First-principles data

formula & space group & case & functional & result \\
\hline
K$_{2}$CdSnS$_{4}$ & I$\bar{4}$2m & (001) surface plane, 13.4 Å film & hybrid DFT (HSE06) & ionization energy 6.41 eV \\
Tl$_{2}$MnCl$_{2}$Br$_{4}$ & I4/mmm & - & hybrid DFT (HSE06) & maximum atom-resolved spin moment 3.436 μB; calculated ε(lowest unoccupied) − ε(highest occupied) 0.875 eV \\
CuCo$_{2}$Ge$_{2}$ & P2/c & Al$_\text{Co}$ center (11-fold site), 1 in 12 & r2SCAN+rVV10 & electronic DOS in a window of about ±0.4 eV centered on the Fermi energy 0.456 states/eV per atom; spin polarisation near the Fermi level -5.18 %; total magnetic moment per cell 4.152 μB; maximum atom-resolved spin moment 0.884 μB \\
L12 TiRh$_{3}$ & - & Lu$_\text{Ti}$ center, 25% Lu & DFT (LDA) & electronic DOS in a window of about ±0.4 eV centered on the Fermi energy 0.964 states/eV per atom \\
Sc$_{3}$Si & Pnma & neutral V$_\text{Sc}$ center (3-fold site), 32-atom cell & hybrid DFT (HSE06) & electronic DOS in a window of about ±0.4 eV centered on the Fermi energy 0.768 states/eV per atom \\
LaNiCuAl$_{2}$ & P4/nmm & - & DFT (PBEsol) & E$_{form}$ -0.44 eV per atom \\
IrB & - & (11-20) film, about 14 Å thick & DFT (LDA) & workfunction 5.29 eV \\
BaSr$_{2}$Mg$_{2}$In$_{2}$ & R$\bar{3}$m & - & SG4 & electronic DOS in a window of about ±0.2 eV centered on the Fermi energy 0.654 states/eV per atom \\
HfTi$_{3}$N & Amm2 & - & PET-OMAD-S (machine-learned potential) & mean atomic volume 15.1 A^3/atom \\
Ta$_{2}$NbAsP$_{2}$ & Amm2 & (010) surface plane, 19.9 Å film & DFT (r2SCAN) & calculated band-gap energy 0.00 eV \\
Cu$_{6}$ZnGa & P$\bar{6}$m2 & neutral V$_\text{Cu}$ center (site 2 of 2), 24-atom cell & DFT (r2SCAN) & electronic DOS in a window of about ±0.4 eV centered on the Fermi energy 0.271 states/eV per atom \\
Ag$_{2}$Ga$_{2}$SSe$_{3}$ & C2 & - & BEEF-vdW & hole effective mass m$_{h}$* harmonically averaged over directions 0.253 m_0; median ħω of optical transitions 4.524 eV \\